Simulation summary

## amorphous Ga-Zn oxide (Ga:Zn = 2:1), O atom (neighbours Ga at 1.85 Å (which has 4 O), Ga at 1.88 Å (3 O), Zn at 1.98 Å (4 O); 2.8 Å from the defect) at an O vacancy (charge +1; the missing O was bonded to 3 Ga; nearest metals Ga at 1.6 Å, Ga at 1.9 Å, Ga at 2.1 Å, Zn at 3.2 Å and Ga at 3.2 Å)
HSE06 on r2SCAN geometries results
remark: not checked against measurements; a learned potential made the glass; this form is never the stable one in HSE06
isotropic ¹⁷O hyperfine coupling: -60.9 MHz
principal ¹⁷O hyperfine value (smallest in size): -46.4 MHz
principal ¹⁷O hyperfine value (middle in size): -46.9 MHz
principal ¹⁷O hyperfine value (largest in size): -89.4 MHz

## amorphous 1:1:2 indium-gallium-zinc oxide, O atom (neighbours Ga at 1.87 Å (which has 4 O), Zn at 1.92 Å (3 O), Zn at 2.03 Å (4 O), In at 2.52 Å (6 O); 3.32 Å from the defect) at an O vacancy (charge +1; the missing O was bonded to 2 In and 2 Zn; nearest metals Zn at 1.7 Å, In at 2.3 Å, In at 2.8 Å, Zn at 3.1 Å and Ga at 3.1 Å)
LAK on r2SCAN geometries results
remark: not checked against measurements; a learned potential made the glass; it may ionize in a larger cell; this form is never the stable one in HSE06
isotropic ¹⁷O hyperfine coupling: -101 MHz
principal ¹⁷O hyperfine value (smallest in size): -87.0 MHz
principal ¹⁷O hyperfine value (middle in size): -88.0 MHz
principal ¹⁷O hyperfine value (largest in size): -127 MHz